{"compound": "RuCoGaGe", "space_group": "F-43m, no. 216", "method": "hybrid DFT (HSE06)", "density of states within about 0.2 eV of the Fermi level [states/eV per atom]": 0.143}
{"compound": "PtNiTe4", "space_group": "P2/m", "method": "r2SCAN+D3(BJ)", "energy of formation [eV/atom]": -0.33}
{"compound": "CuAgCdSnS2Se2", "space_group": "P1, no. 1", "method": "r2SCAN+D3(BJ)", "energy of formation [eV/atom]": -0.47}
{"compound": "CdPbP2", "space_group": "I-42d, no. 122", "method": "DFT (r2SCAN)", "energy of formation [eV/atom]": 0.02}